Calculated properties

monoclinic HfO2 (P21/c), La on Hf's site next to W on Hf's site, charge -2, spin 3/2, about C1 symmetry, nucleus: O with 3 Hf at 2.03 to 2.13 Å, 2.86 Å from the atom with the most spin by r2SCAN on HSE06 geometries (remark: in a test radical the isotropic part was over 25% off the all-electron value) → isotropic ¹⁷O hyperfine coupling a -8.10 MHz, axial ¹⁷O hyperfine coupling b (A∥ = a + 2b) -1.40 MHz
Pd diffusion along the [1-100] symmetric tilt boundary with a (11-22) boundary plane in hcp Ru by RPBE (remark: the same calculation in r2SCAN missed its lab check) → activation energy including any defect formation (along [1-100]) 3.93 eV, activation energy including any defect formation (along [11-2-3]) 3.21 eV, activation energy in the easiest direction minus the bulk's -1.41 eV, activation energy in the easiest direction minus the bulk's, plus the segregation energy -1.65 eV
OH-terminated α-cristobalite SiO<sub>2</sub>(101) with 4.9 single Si-OH groups per nm², band of the torsion of CH3 bonded to N (mixed with the skeletal bend at Hf bonded to three N and O; rock of CH3 bonded to N; 2 modes per cell) at the reacting site after the step Zn-O-H* + Hf(NMe2)4 → Zn-O-Hf(NMe2)3* + HNMe2 (earlier: ZnMe2 binds at O-H and loses Me as CH4, then H2O replaces the grafted group's Me with OH, releasing CH4), in-plane cell area of 1.6 nm² by r2SCAN+rVV10 (remark: such values missed their lab check in r2SCAN+rVV10; the product may have lower forms) → harmonic wavenumber of the band's lowest mode 324 cm-1, harmonic wavenumber of the band's highest mode 334 cm-1
MoO<sub>2</sub>Br<sub>2</sub> adsorbed on Si-terminated Mo<sub>3</sub>Si(110) precovered with 17.7 Mo per nm², in-plane cell area 1.35 nm² by optB88-vdW//rev-vdW-DF2 (remark: the same calculation in rev-vdW-DF2 missed its lab check on clean surfaces; it may split as it lands) → adsorption energy (negative if bound) -7.48 eV
amorphous In-Zn oxide (In:Zn = 1:5), Zn atom (bonded to 4 O; 2.75 Å from the defect) at interstitial H (charge -1; as a hydroxyl; nearest metals Zn at 2.5 Å, Zn at 2.5 Å, Zn at 2.6 Å, Zn at 2.7 Å and In at 2.9 Å) by HSE06 on r2SCAN geometries (remark: such values missed their lab check; a learned potential made the glass; it may ionize in a larger cell; metals trap two of the electrons, and in HSE06 such forms are almost never as stable as charge +1; includes a lasting rearrangement of the glass) → quadrupole coupling C_Q of ⁶⁷Zn 11.9 MHz
In<sub>2</sub>O<sub>3</sub> in the amorphous phase, O atom (neighbours In at 2.05 Å (which has 5 O), In at 2.07 Å (5 O), In at 2.09 Å (6 O)), melt-quench model no. 6, without defects by HSE06 ΔSCF on r2SCAN geometries (remark: not checked against measurements; a learned potential made the glass) → core-level O 1s binding-energy shift (relative to its element's mean in the defect-free film) -0.42 eV
amorphous indium zinc oxide with an atomic In:Zn ratio of 1:3, O atom (bonded to 1 In and 3 Zn; 2.86 Å from the defect) at an O vacancy with one H 3.2 Å away (charge -1; as H on metal; the missing O was bonded to 4 Zn; the metals nearest to the vacant site are Zn at 1.5 Å, Zn at 1.6 Å, Zn at 2.0 Å, Zn at 2.7 Å and Zn at 3.2 Å) by HSE06 on r2SCAN geometries (remark: such values missed their lab check; a learned potential made the glass; it may ionize in a larger cell; metals trap two of the electrons, and in HSE06 such forms are almost never as stable as charge +1) → quadrupole coupling C_Q of ¹⁷O 1.56 MHz
amorphous phase of In-Ga-Zn-O with 1:3:6 cation stoichiometry, Ga atom (neighbours O at 1.82, 1.88, 1.89 and 1.89 Å; nearest metal Ga at 3.02 Å; 2.87 Å from the defect) at interstitial H (charge +1; as a hydroxyl; nearest metals Ga at 2.4 Å, Ga at 2.5 Å, Zn at 2.6 Å, Zn at 2.7 Å and Ga at 2.9 Å) by r2SCAN (remark: such values missed their lab check; a learned potential made the glass) → quadrupole coupling C_Q of ⁷¹Ga 9.7 MHz, field-gradient asymmetry η 0.67
extra O atom at an interstitial site near the amorphous Al<sub>2</sub>O<sub>3</sub>/amorphous InGaZn<sub>4</sub>O<sub>7</sub> interface, 6.7 Å deep into amorphous InGaZn<sub>4</sub>O<sub>7</sub> (interface 1), Q = +2 bonded to 2 O, Q = -2 bonded to 1 Ga + 1 In + 2 Zn by r2SCAN (remark: one site in one model; the glass itself may hold the carrier; the same calculation in HSE06 missed its lab check) → transition level above valence band of amorphous InGaZn4O7 (0/-2) 0.55 eV
monoclinic zirconium dioxide, Pd substituting for Zr (Pd<sub>Zr</sub>), N↑ − N↓ equivalent to 0 μB at q = 0 and 1 μB at q = -1 by HSE06 (remark: from an extrapolated curve; such barriers missed their lab check, and real ones can be far lower) → classical capture barrier from the configuration-coordinate curves (electron capture at charge 0) 0.72 eV
Mo (Im-3m), ordered alloy with Ga on 1 of 16 Mo sites, neutral Mo15Ga cell of symmetry Pm-3m, in tension along [100], other stresses relaxed by r2SCAN → transverse strain (along [010], at 1% tensile strain) -0.3 %, transverse strain (along [010], at 2.5% tensile strain) -0.7 %, transverse strain (along [010], at 5% tensile strain) -1.3 %, transverse strain (along [010], at 7.5% tensile strain) -2.0 %, transverse strain (along [010], at 10% tensile strain) -2.8 %, transverse strain (along [010], at 12.5% tensile strain) -3.6 %
reaction IrCp(CO)2* → Ir(cyclo[CCHCHCHCH])(CO)2* + H* on Ir(111) precovered with 5.6 NH per nm², in-plane cell area 1.61 nm² by RPBE//rev-vdW-DF2 (remark: the layer has a lower arrangement that the search missed; counts from the reactant's rearranged layer; the top may be too high, as its layer is in a higher form than the reactant's; the search may have missed a lower arrangement of the layer) → energy of the transition state relative to the gas-phase reactant 1.24 eV